Simulation summary

[a learned potential, harmonic, on a structure that the potential relaxed and DFT didn't] KPt2Te2 [I4/mmm], element: Te: lowest zone-center optical phonon frequency (MLIP, imaginary shown as negative) = -48 cm-1, highest Γ-point phonon frequency without LO-TO splitting (machine-learning potential) = 155 cm-1, lowest phonon frequency at cell-doubling wavevectors from a machine-learning potential (negative if imaginary) = -47 cm-1, largest imaginary phonon frequency from a machine-learning potential (given as negative, 0 if none) = -57 cm-1, maximum phonon frequency (machine-learning potential) = 156 cm-1
[a learned potential, harmonic, on a structure that the potential relaxed and DFT didn't] trigonal CsKTa2S6 (cesium potassium tantalum sulfide) [P3m1], element: K: lowest zone-center optical phonon frequency (MLIP, imaginary shown as negative) = -55 cm-1, highest Γ-point phonon frequency without LO-TO splitting (machine-learning potential) = 433 cm-1, lowest phonon frequency at cell-doubling wavevectors from a machine-learning potential (negative if imaginary) = -55 cm-1, largest imaginary phonon frequency from a machine-learning potential (given as negative, 0 if none) = -55 cm-1, maximum phonon frequency (machine-learning potential) = 436 cm-1
[a learned potential, harmonic, on a structure that the potential relaxed and DFT didn't] cubic Y4HgTe3 (yttrium mercury telluride) [Pm-3m]: lowest zone-center optical phonon frequency (MLIP, imaginary shown as negative) = 41 cm-1, highest Γ-point phonon frequency without LO-TO splitting (machine-learning potential) = 188 cm-1, lowest phonon frequency at cell-doubling wavevectors from a machine-learning potential (negative if imaginary) = 34 cm-1, largest imaginary phonon frequency from a machine-learning potential (given as negative, 0 if none) = 0 cm-1, maximum phonon frequency (machine-learning potential) = 188 cm-1, MLIP-predicted mean phonon wavenumber = 117 cm-1
[a learned potential, harmonic, on a structure that the potential relaxed and DFT didn't] TaTcRuSb [P4/nmm], element: Sb: lowest zone-center optical phonon frequency (MLIP, imaginary shown as negative) = -74 cm-1, highest Γ-point phonon frequency without LO-TO splitting (machine-learning potential) = 237 cm-1, lowest phonon frequency at cell-doubling wavevectors from a machine-learning potential (negative if imaginary) = -100 cm-1, largest imaginary phonon frequency from a machine-learning potential (given as negative, 0 if none) = -112 cm-1, maximum phonon frequency (machine-learning potential) = 241 cm-1
[a learned potential, harmonic, on a structure that the potential relaxed and DFT didn't] tetragonal CaRhBeSi2 (calcium rhodium beryllium silicide) [P4/nmm], element: Be: lowest zone-center optical phonon frequency (MLIP, imaginary shown as negative) = -90 cm-1, highest Γ-point phonon frequency without LO-TO splitting (machine-learning potential) = 497 cm-1, lowest phonon frequency at cell-doubling wavevectors from a machine-learning potential (negative if imaginary) = -93 cm-1, largest imaginary phonon frequency from a machine-learning potential (given as negative, 0 if none) = -93 cm-1, maximum phonon frequency (machine-learning potential) = 497 cm-1
[a learned potential, harmonic, on a structure that the potential relaxed and DFT didn't] rhombohedral Ca4BiAsI2 [R-3m]: lowest zone-center optical phonon frequency (MLIP, imaginary shown as negative) = 36 cm-1, highest Γ-point phonon frequency without LO-TO splitting (machine-learning potential) = 225 cm-1, lowest phonon frequency at cell-doubling wavevectors from a machine-learning potential (negative if imaginary) = 19 cm-1, largest imaginary phonon frequency from a machine-learning potential (given as negative, 0 if none) = 0 cm-1, maximum phonon frequency (machine-learning potential) = 237 cm-1, MLIP-predicted mean phonon wavenumber = 121 cm-1
[a learned potential, harmonic, on a structure that the potential relaxed and DFT didn't] monoclinic Al4CrO5(OH)5 [Cm]: lowest zone-center optical phonon frequency (MLIP, imaginary shown as negative) = 195 cm-1, highest Γ-point phonon frequency without LO-TO splitting (machine-learning potential) = 2784 cm-1, lowest phonon frequency at cell-doubling wavevectors from a machine-learning potential (negative if imaginary) = 58 cm-1, largest imaginary phonon frequency from a machine-learning potential (given as negative, 0 if none) = 0 cm-1, maximum phonon frequency (machine-learning potential) = 3086 cm-1, MLIP-predicted mean phonon wavenumber = 779 cm-1
[a learned potential, harmonic, on a structure that the potential relaxed and DFT didn't] orthorhombic LiReO4 (lithium perrhenate) [Cmcm], element: Li: lowest zone-center optical phonon frequency (MLIP, imaginary shown as negative) = 74 cm-1, highest Γ-point phonon frequency without LO-TO splitting (machine-learning potential) = 1005 cm-1, lowest phonon frequency at cell-doubling wavevectors from a machine-learning potential (negative if imaginary) = 50 cm-1, largest imaginary phonon frequency from a machine-learning potential (given as negative, 0 if none) = 0 cm-1, maximum phonon frequency (machine-learning potential) = 1016 cm-1, MLIP-predicted mean phonon wavenumber = 391 cm-1
[PET-OMAD, harmonic (on a structure that the potential relaxed and DFT didn't)] monoclinic CsInSnTe4 (cesium indium tin telluride) [P2], element: In: lowest zone-center optical phonon frequency (MLIP, imaginary shown as negative) = 35 cm-1, highest Γ-point phonon frequency without LO-TO splitting (machine-learning potential) = 209 cm-1, lowest phonon frequency at cell-doubling wavevectors from a machine-learning potential (negative if imaginary) = 17 cm-1, largest imaginary phonon frequency from a machine-learning potential (given as negative, 0 if none) = 0 cm-1, maximum phonon frequency (machine-learning potential) = 213 cm-1, MLIP-predicted mean phonon wavenumber = 92 cm-1
[PET-MAD, harmonic, on a structure that the potential relaxed and DFT didn't] Na5ZrP3O12 [R32]: lowest zone-center optical phonon frequency (MLIP, imaginary shown as negative) = -71 cm-1, highest Γ-point phonon frequency without LO-TO splitting (machine-learning potential) = 1151 cm-1, lowest phonon frequency at cell-doubling wavevectors from a machine-learning potential (negative if imaginary) = -81 cm-1, largest imaginary phonon frequency from a machine-learning potential (given as negative, 0 if none) = -81 cm-1, maximum phonon frequency (machine-learning potential) = 1180 cm-1
[a learned potential, harmonic, on a structure that the potential relaxed and DFT didn't] orthorhombic CsLi2Cl3 (cesium lithium chloride) [Imm2], element: Cs: lowest zone-center optical phonon frequency (MLIP, imaginary shown as negative) = 59 cm-1, highest Γ-point phonon frequency without LO-TO splitting (machine-learning potential) = 396 cm-1, lowest phonon frequency at cell-doubling wavevectors from a machine-learning potential (negative if imaginary) = 22 cm-1, largest imaginary phonon frequency from a machine-learning potential (given as negative, 0 if none) = 0 cm-1, maximum phonon frequency (machine-learning potential) = 440 cm-1, MLIP-predicted mean phonon wavenumber = 186 cm-1
[a learned potential, harmonic, on a structure that the potential relaxed and DFT didn't] tetragonal intermetallic Lu6YOs3 [P4/mmm], element: Y: lowest zone-center optical phonon frequency (MLIP, imaginary shown as negative) = 25 cm-1, highest Γ-point phonon frequency without LO-TO splitting (machine-learning potential) = 160 cm-1, lowest phonon frequency at cell-doubling wavevectors from a machine-learning potential (negative if imaginary) = 6 cm-1, largest imaginary phonon frequency from a machine-learning potential (given as negative, 0 if none) = 0 cm-1, maximum phonon frequency (machine-learning potential) = 162 cm-1, MLIP-predicted mean phonon wavenumber = 110 cm-1